Relaxed structures from a DFT study of the recoil ejection of O from the surface of bare RuO2(110)

They can include metastable forms, forms that only their symmetry keeps from distorting, and reference structures, such as a clean host or a free molecule. Many lattices were held, and may come from another functional. Learned potentials proposed many of the starting structures, and made any amorphous part.

A slab (72 O and 36 Ru atoms, net moment 10.4 μB), relaxed in r2SCAN with the first 36 atoms held:
108
Lattice="11.253 0 0 -4.1649 10.4539 0 0 0 22.8" pbc="T T F"
O 0 0 2
O 8.683 1.742 2
O 6.114 3.484 2
O 3.544 5.227 2
O 0.975 6.969 2
O -1.594 8.711 2
O 2.367 0.725 3.229
Ru 4.341 0.871 3.229
Ru 9.967 0.871 3.229
O 6.316 1.017 3.229
O -0.202 2.467 3.229
Ru 1.772 2.613 3.229
Ru 7.398 2.613 3.229
O 3.747 2.759 3.229
O 8.481 4.21 3.229
Ru -0.797 4.356 3.229
Ru 4.829 4.356 3.229
O 1.177 4.501 3.229
O 5.911 5.952 3.229
Ru 2.26 6.098 3.229
Ru 7.886 6.098 3.229
O -1.392 6.244 3.229
O 3.342 7.694 3.229
Ru -0.31 7.84 3.229
Ru 5.316 7.84 3.229
O 7.29 7.986 3.229
O 0.773 9.436 3.229
Ru -2.879 9.582 3.229
Ru 2.747 9.582 3.229
O 4.721 9.728 3.229
O 0 0 4.457
O 8.683 1.742 4.457
O 6.114 3.484 4.457
O 3.544 5.227 4.457
O 0.975 6.969 4.457
O -1.594 8.711 4.457
O 4.342 0.871 5.114
O 1.772 2.614 5.114
O -0.798 4.356 5.114
O 7.887 6.098 5.114
O 5.316 7.84 5.114
O 2.746 9.583 5.114
Ru 5.626 0 6.344
Ru 3.058 1.741 6.344
Ru 0.486 3.485 6.344
Ru -2.083 5.226 6.344
Ru 6.602 6.969 6.344
Ru 4.031 8.712 6.344
Ru 0 0 6.427
O 1.975 0.145 6.392
O 6.71 1.597 6.395
Ru 8.683 1.742 6.43
O -0.596 1.888 6.392
O 4.14 3.339 6.393
Ru 6.114 3.484 6.429
O 8.088 3.629 6.394
O 1.57 5.082 6.393
Ru 3.545 5.227 6.428
O 5.519 5.372 6.393
O -0.999 6.824 6.394
Ru 0.974 6.969 6.429
O 2.948 7.114 6.393
O 7.685 8.566 6.393
Ru -1.595 8.711 6.43
O 0.379 8.856 6.394
O 5.114 10.309 6.393
O 4.343 0.871 7.591
O 1.772 2.613 7.591
O -0.798 4.356 7.591
O 7.887 6.098 7.591
O 5.317 7.84 7.59
O 2.746 9.583 7.591
O 0.001 0 8.366
O 8.685 1.742 8.368
O 6.114 3.486 8.368
O 3.545 5.227 8.367
O 0.976 6.969 8.368
O -1.595 8.712 8.368
Ru 4.343 0.872 9.455
Ru 1.773 2.614 9.455
Ru -0.797 4.356 9.455
Ru 7.887 6.099 9.456
Ru 5.317 7.841 9.455
Ru 2.747 9.583 9.455
O 2.381 0.746 9.656
Ru 9.969 0.871 9.695
O 6.304 0.998 9.656
O -0.188 2.487 9.657
Ru 7.399 2.614 9.696
O 3.733 2.741 9.654
O 8.495 4.23 9.656
Ru 4.828 4.357 9.695
O 1.165 4.482 9.654
O 5.925 5.973 9.656
Ru 2.26 6.098 9.695
O -1.405 6.224 9.656
O 3.356 7.714 9.656
Ru -0.309 7.841 9.696
O 7.278 7.968 9.654
O 0.786 9.457 9.656
Ru -2.88 9.583 9.694
O 4.709 9.709 9.654
O 0.001 0.001 10.816
O 8.685 1.743 10.816
O 6.114 3.486 10.816
O 3.545 5.228 10.816
O 0.976 6.97 10.816
O -1.595 8.713 10.815
